Calculated properties

Crystal  Space group  Theory  λep  300 K electron mean free path [nm]
ZrTi3N4  Pm-3m  DFT (r2SCAN)  0.920  2.867